DFT results

Within r2SCAN+rVV10, a (21-31) slab of CS14 (R-3m) is found to have a γ_surf of 0.2 J m⁻².